Simulation summary

PtNiNb6 in Pm-3, No. 200 by LAK (remark: doubtful: it includes the strain energy of another functional's geometry) -> formation energy per atom -0.21 eV per atom
CuZr6Si2 in P-62m, No. 189 by PBEsol -> formation energy per atom -0.53 eV per atom
ordered Sn0.2Ge0.1Si0.7 in R3m, No. 160 by PBEsol -> formation energy per atom 0.11 eV per atom
NbInO4 in I-4m2, No. 119 by MS2 (remark: doubtful: it includes the strain energy of another functional's geometry) -> formation energy per atom -2.24 eV per atom
HfZrS3Te in P3m1 by r2SCAN+rVV10 -> formation energy per atom -1.65 eV per atom
Zn3SSe2 in Cmc21, No. 36 by r2SCAN -> formation energy per atom -0.89 eV per atom
Fe5Si in Cmmm, No. 65 by HSE06 -> formation energy per atom -0.15 eV per atom
Pt2TiS3Se3 in Cm, No. 8 by HSE06+D3(BJ) -> formation energy per atom -0.76 eV per atom
MgCd5S4Se2 in Cm by HSE06 -> formation energy per atom -0.90 eV per atom
CdLiRbS2 in P3m1, No. 156 by PBEsol -> formation energy per atom -1.06 eV per atom
PdRb2F3Cl in Amm2, No. 38 by WC -> formation energy per atom -1.95 eV per atom
ordered CdSe0.75Te0.25 in Cmmm, No. 65 by r2SCAN -> formation energy per atom -0.57 eV per atom
NbTi3CN3 in Pmm2, No. 25 by HSE06 (remark: doubtful: it includes the strain energy of another functional's geometry) -> formation energy per atom -1.49 eV per atom
Mg2Zn3S4Se in I-4m2 by PBEsol -> formation energy per atom -1.01 eV per atom
ordered In0.5Ga0.5P0.25Sb0.75 in Cm, No. 8 by r2SCAN -> formation energy per atom -0.26 eV per atom
Cu2Pt2La in P4/mmm, No. 123 by HSE06 -> formation energy per atom -0.71 eV per atom
NiWP in P-62m, No. 189 by MACE-MPA-0 (machine-learned potential) -> formation energy per atom -0.38 eV per atom
AlFe2La2SiC in Cm, No. 8 by PET-OMat-S (machine-learned potential) -> formation energy per atom -0.46 eV per atom
AlGa2LuO6 in R-3, No. 148 by HSE06 -> formation energy per atom -2.55 eV per atom
Cu2Sc2C in R-3m, No. 166 by vdW-DF2 (remark: doubtful: it includes the strain energy of another functional's geometry) -> formation energy per atom -0.32 eV per atom
TaZr3C2N2 in P-6m2 by r2SCAN -> formation energy per atom -1.35 eV per atom
In2CuIrMg4 in P-6m2, No. 187 by MACE-MPA-0 (machine-learned potential) -> formation energy per atom -0.21 eV per atom
Zn3MgCsSb3 in Pmm2, No. 25 by r2SCAN -> formation energy per atom -0.34 eV per atom
Cu2AuAgCa2Si4 in C222, No. 21 by HSE06 -> formation energy per atom -0.36 eV per atom
In2Al3Sb5 in R-3m by r2SCAN -> formation energy per atom 0.00 eV per atom
ZrTl3Y3Te8 in R-3m, No. 166 by r2SCAN+SOC (remark: doubtful: it includes the strain energy of another functional's geometry) -> formation energy per atom -1.18 eV per atom
SnRu in P213, No. 198 by r2SCAN -> formation energy per atom -0.04 eV per atom
Pd4NbTi in Pmmm, No. 47 by TM (remark: doubtful: it includes the strain energy of another functional's geometry) -> formation energy per atom -0.50 eV per atom
SnInAgZr in Pmmm, No. 47 by HSE06 (remark: doubtful: it includes the strain energy of another functional's geometry) -> formation energy per atom -0.30 eV per atom
AlYMgGe2 in P3m1, No. 156 by LDA -> formation energy per atom -0.55 eV per atom
Ni2As in Immm, No. 71 by LDA -> formation energy per atom -0.23 eV per atom
CuPdPtHf in I-4m2, No. 119 by BEEF-vdW -> formation energy per atom -0.74 eV per atom